First-principles data

* Ag2CO2Br2 [C2/m]: HSE06 calculated minimum direct band gap 3.01 eV, calculated band-gap energy (incl. SOC) 2.92 eV
* OSbSe [C2, #5]: HSE06 calculated minimum direct band gap 2.03 eV, calculated band-gap energy (incl. SOC) 1.42 eV, calculated smallest direct gap including spin–orbit coupling (SOC) 1.91 eV
* C₁₃H₁₄O₆ [P1̄, #2]: HSE06 calculated minimum direct band gap 4.41 eV, calculated band-gap energy (incl. SOC) 4.40 eV
* BaLaNbO₆Zn [P1, #1]: HSE06 calculated minimum direct band gap 4.88 eV, calculated band-gap energy (incl. SOC) 4.84 eV
* HfS₅Y₂ [Cmcm, #63]: r2SCAN+rVV10 calculated minimum direct band gap 2.36 eV, calculated band-gap energy (incl. SOC) 2.13 eV
* CaSnP4O12 [C2/c]: HSE06 calculated minimum direct band gap 5.49 eV, calculated band-gap energy (incl. SOC) 5.31 eV, calculated smallest direct gap including spin–orbit coupling (SOC) 5.31 eV
* Rb2(N3)Br [P4/mbm]: r2SCAN+rVV10 calculated minimum direct band gap 4.50 eV
* magnesium fluoride [Pa3̄, #205]: HSE06 calculated minimum direct band gap 9.39 eV, calculated band-gap energy (incl. SOC) 9.38 eV [measured: MgF2 (P42/mnm): band gap 12.0 eV, band gap 12.2 eV]
* AcHLiP [P4/nmm, #129]: HSE06 calculated minimum direct band gap 1.30 eV, calculated band-gap energy (incl. SOC) 1.23 eV, calculated smallest direct gap including spin–orbit coupling (SOC) 1.26 eV
* Na₂PaSe₆Sr₃ [C2/m, #12]: HSE06 calculated minimum direct band gap 2.32 eV
* C16H14O4S [P-1]: HSE06 calculated minimum direct band gap 3.96 eV, calculated band-gap energy (incl. SOC) 3.93 eV
* C₁₇H₁₃FO₂ [P1̄, #2]: HSE06 calculated minimum direct band gap 3.38 eV, calculated band-gap energy (incl. SOC) 3.35 eV